Computed values

[DFT-r2SCAN] NiNdGe [Pnma], (101) facet, non-spin-polarized: surface energy per unit area = 0.87 J/m^2
[DFT-PBE] AlMoB MAB phase, (010) facet: surface energy per unit area = 1.80 J/m^2
[DFT-PBE] D022 Ni3V, (112) facet, non-spin-polarized: surface energy per unit area = 2.26 J/m^2
[DFT-r2SCAN] MgAcSi [P4/nmm], (103) facet: surface energy per unit area = 0.88 J/m^2
[DFT-r2SCAN] Ir2RbSi2 [I4/mmm], (001) facet: surface energy per unit area = 0.39 J/m^2
[DFT-PBE] CuHg3Te4 [P-43m], (110) surface: surface energy per unit area = 0.18 J/m^2
[DFT-PBE] AgBaAs [P6_3/mmc], (10-12) facet: surface energy per unit area = 0.53 J/m^2
[DFT-PBE] ordered Mg0.5Cd0.5Pt3 [Fm-3m], (111) facet: surface energy per unit area = 1.27 J/m^2